{"compound": "InNi6Sb", "space_group": "P4/mmm", "method": "DFT-r2SCAN", "E_f [eV/atom]": -0.09}
{"compound": "Ni7Pt5", "space_group": "C222", "method": "DFT-PBEsol", "E_f [eV/atom]": -0.04}
{"compound": "Cu9GaSc2", "space_group": "P4/mmm", "method": "BEEF-vdW", "E_f [eV/atom]": -0.08}
{"compound": "Al5BIn2N8", "space_group": "Cm", "method": "DFT-r2SCAN", "E_f [eV/atom]": -0.98}
{"compound": "Fe2Ag3Ge", "space_group": "P63/mmc", "method": "DFT-PBEsol", "E_f [eV/atom]": 0.54}
{"compound": "GaAlAs2", "space_group": "Pmc21", "method": "DFT-r2SCAN", "E_f [eV/atom]": -0.53}
{"compound": "Ti2CoAl4", "space_group": "Cm", "method": "MS-PBEl", "remark": "doubtful: it includes the strain energy of another functional's geometry", "E_f [eV/atom]": -0.30}
{"compound": "BaSiF", "space_group": "R-3m", "method": "DFT-r2SCAN", "E_f [eV/atom]": -2.25}
{"compound": "MgTi3Pt4", "space_group": "R-3m", "method": "DFT (LDA)", "remark": "doubtful: it includes the strain energy of another functional's geometry", "E_f [eV/atom]": -0.83}
{"compound": "L12 Fe3Pt", "space_group": "Pm-3m", "method": "AM05", "E_f [eV/atom]": -0.05}
{"compound": "CuK5Sb2", "space_group": "R-3m", "method": "DFT-HSE06", "E_f [eV/atom]": -0.44}
{"compound": "C3Nb2W2", "space_group": "C2/m", "method": "PET-MAD-S 1.6 (machine-learned potential)", "E_f [eV/atom]": -0.29}
{"compound": "ordered CuIn0.5Al0.5O2", "space_group": "P2/m", "method": "PBEsol+D3(BJ)", "E_f [eV/atom]": -1.55}
{"compound": "ReWTe4", "space_group": "P-3m1", "method": "r²SCAN+rVV10", "remark": "doubtful", "E_f [eV/atom]": 0.04}
{"compound": "LiRuSiTa", "space_group": "F-43m", "method": "DFT-r2SCAN", "E_f [eV/atom]": -0.53}
{"compound": "Fe2PtRh5", "space_group": "I4/mmm", "method": "OFR2", "remark": "doubtful: it includes the strain energy of another functional's geometry", "E_f [eV/atom]": -0.07}